Simulation summary

## Ti2Te (P6_3/mmc, hexagonal)
HSE results
elastic constant C33: 239.3 GPa
elastic constant C44: 83.39 GPa
Poisson's ratio (Hill average): 0.262
longitudinal speed of sound in a polycrystal: 5.498 km/s
transverse speed of sound in a polycrystal: 3.122 km/s
elastic Debye temperature: 382.6 K

## Cd7Se3Te4 (R3m, rhombohedral)
Stillinger-Weber (force field) results
remark: without LO-TO splitting
highest zone-center phonon frequency: 243 cm-1